DFT results

When Cu2Ga4Sr3 in C2/m, #12 is calculated with DFT (r2SCAN), the shear modulus is 21.7 GPa, the Young's modulus is 56.4 GPa, the Poisson ratio is 0.30, the density is 5.19 g/cm³, the hydrostatic bulk modulus is 47.0 GPa and the universal anisotropy index is 1.0.
We ran DFT (r2SCAN) on Hf3N6ScY2 in C2/m, #12 and found that its shear modulus is 169 GPa, its Young's modulus is 406 GPa, its Poisson ratio is 0.20, its density is 9.37 g/cm³, its hydrostatic bulk modulus is 228 GPa and its universal anisotropy index is 0.04.
We ran DFT (r2SCAN) on Y2AuSi in Amm2 and found that its shear modulus is 50.5 GPa, its Young's modulus is 127 GPa, its Poisson ratio is 0.26, its density is 7.15 g/cm³, its hydrostatic bulk modulus is 89.0 GPa and its universal anisotropy index is 0.35.
We ran DFT (r2SCAN) on Ir4La2MgSi3 in P-4m2, #115 and found that its shear modulus is 48.4 GPa, its Young's modulus is 132 GPa, its Poisson ratio is 0.36, its density is 10.6 g/cm³, its hydrostatic bulk modulus is 158 GPa and its universal anisotropy index is 1.1.
We ran DFT (r2SCAN) on Pd5Sn7 in I4mm, #107 and found that its shear modulus is 32.8 GPa, its Young's modulus is 88.4 GPa, its Poisson ratio is 0.35, its density is 8.95 g/cm³, its hydrostatic bulk modulus is 97.0 GPa and its universal anisotropy index is 0.23.
When CaCu2Pt3 in P6/mmm, #191 is calculated with DFT (r2SCAN), the shear modulus is 67.9 GPa, the Young's modulus is 178 GPa, the Poisson ratio is 0.31, the density is 12.3 g/cm³, the hydrostatic bulk modulus is 157 GPa and the universal anisotropy index is 0.11.
When NiO8P2Te in P-1, #2 is calculated with r²SCAN+U, the shear modulus is 22.7 GPa, the Young's modulus is 50.5 GPa, the Poisson ratio is 0.11, the density is 3.89 g/cm³, the hydrostatic bulk modulus is 16.8 GPa and the universal anisotropy index is 2.1.
We ran DFT (r2SCAN) on Mo5Nb3 in Imm2, #44 and found that its shear modulus is 99.1 GPa, its Young's modulus is 261 GPa, its Poisson ratio is 0.32, its density is 9.59 g/cm³, its hydrostatic bulk modulus is 235 GPa and its universal anisotropy index is 0.46.
We ran DFT (r2SCAN) on Sr3Mg7Pt4 in C2/m and found that its shear modulus is 25.3 GPa, its Young's modulus is 66.1 GPa, its Poisson ratio is 0.31, its density is 6.30 g/cm³, its hydrostatic bulk modulus is 56.8 GPa and its universal anisotropy index is 0.41.
When Pt2ScSn in P6_3/mmc, #194 is calculated with DFT (r2SCAN), the shear modulus is 52.3 GPa, the Young's modulus is 141 GPa, the Poisson ratio is 0.35, the density is 12.3 g/cm³, the hydrostatic bulk modulus is 157 GPa and the universal anisotropy index is 0.24.
We ran DFT (r2SCAN) on InPdSc2 in P4/mmm, #123 and found that its shear modulus is 36.3 GPa, its Young's modulus is 96.0 GPa, its Poisson ratio is 0.32, its density is 6.39 g/cm³, its hydrostatic bulk modulus is 89.8 GPa and its universal anisotropy index is 1.2.
We ran DFT (r2SCAN) on IrScZn in Cmcm, #63 and found that its shear modulus is 54.6 GPa, its Young's modulus is 145 GPa, its Poisson ratio is 0.33, its density is 10 g/cm³, its hydrostatic bulk modulus is 141 GPa and its universal anisotropy index is 0.23.
We ran DFT (r2SCAN) on Ag3Mg2Sc2Zn in P-4m2, #115 and found that its shear modulus is 33.9 GPa, its Young's modulus is 89.0 GPa, its Poisson ratio is 0.31, its density is 5.90 g/cm³, its hydrostatic bulk modulus is 78.9 GPa and its universal anisotropy index is 1.6.
We ran DFT (r2SCAN) on perovskite rubidium calcium hydride and found that its shear modulus is 20.7 GPa, its Young's modulus is 48.9 GPa, its Poisson ratio is 0.18, its density is 2.32 g/cm³, its hydrostatic bulk modulus is 25.8 GPa and its universal anisotropy index is 0.03.
We ran DFT (r2SCAN) on BaPtZn3 in Imma, #74 and found that its shear modulus is 23.1 GPa, its Young's modulus is 61.8 GPa, its Poisson ratio is 0.34, its density is 7.80 g/cm³, its hydrostatic bulk modulus is 62.2 GPa and its universal anisotropy index is 4.9.
When Sc3Pt3CuGe2 in P-62m is calculated with DFT (r2SCAN), the shear modulus is 69.2 GPa, the Young's modulus is 181 GPa, the Poisson ratio is 0.31, the density is 10.3 g/cm³, the hydrostatic bulk modulus is 154 GPa and the universal anisotropy index is 0.04.
We ran DFT (r2SCAN) on La2Ni4Zn5 in Fmmm, #69 and found that its shear modulus is 36.4 GPa, its Young's modulus is 97.1 GPa, its Poisson ratio is 0.33, its density is 7.56 g/cm³, its hydrostatic bulk modulus is 96.7 GPa and its universal anisotropy index is 0.66.
We ran r²SCAN+rVV10 on C16H26N2O7 in P1 and found that its shear modulus is 7.8 GPa, its Young's modulus is 20.1 GPa, its Poisson ratio is 0.29, its density is 1.43 g/cm³, its hydrostatic bulk modulus is 15.0 GPa and its universal anisotropy index is 2.2.
When Cu2MnTe4Zn in I-42m, #121 is calculated with r²SCAN+rVV10, the shear modulus is 9.8 GPa, the Young's modulus is 27.6 GPa, the Poisson ratio is 0.41, the density is 5.89 g/cm³, the hydrostatic bulk modulus is 52.9 GPa and the universal anisotropy index is 1.1.
When P2SbTe3Y6 in C2/m, #12 is calculated with r²SCAN+rVV10, the shear modulus is 46.4 GPa, the Young's modulus is 115 GPa, the Poisson ratio is 0.24, the density is 5.65 g/cm³, the hydrostatic bulk modulus is 72.7 GPa and the universal anisotropy index is 0.84.
We ran DFT (r2SCAN) on AlNb2Ta3 in Cmmm, #65 and found that its shear modulus is 62.6 GPa, its Young's modulus is 168 GPa, its Poisson ratio is 0.34, its density is 11.9 g/cm³, its hydrostatic bulk modulus is 181 GPa and its universal anisotropy index is 0.42.
We ran DFT (r2SCAN) on CuGa5Mg4 in I4, #79 and found that its shear modulus is 20.3 GPa, its Young's modulus is 54.0 GPa, its Poisson ratio is 0.33, its density is 4.42 g/cm³, its hydrostatic bulk modulus is 54.0 GPa and its universal anisotropy index is 1.1.
We ran r²SCAN+rVV10 on C28H18Eu2N4O16S2 in P-1, #2 and found that its shear modulus is 12.3 GPa, its Young's modulus is 32.2 GPa, its Poisson ratio is 0.31, its density is 2.46 g/cm³, its hydrostatic bulk modulus is 22.8 GPa and its universal anisotropy index is 4.9.
When AgLa4Pt in F-43m, #216 is calculated with DFT (r2SCAN), the shear modulus is 13.0 GPa, the Young's modulus is 35.7 GPa, the Poisson ratio is 0.37, the density is 7.83 g/cm³, the hydrostatic bulk modulus is 46.9 GPa and the universal anisotropy index is 0.14.